Simulation summary

Compound  System  Theory  Remark  Smallest bond length d(Pd–Pd) [Å]  Pd-Pd bond length (max) [Å]  d(Pd–C_ads) [Å]
clean (111) surface of palladium  surface Pd atom (bonded to 9 Pd, and to C of the adsorbate; 0.2 Å above the adsorbate-free surface's top heavy atom; one of 5 alike) beside reacted Mo(CO)6 (split into C5MoO5 (on Pd) and CO (on Pd)), adsorbate coverage of 0.95 per nm²  r²SCAN+rVV10  other products may be lower  2.74  2.90  2.12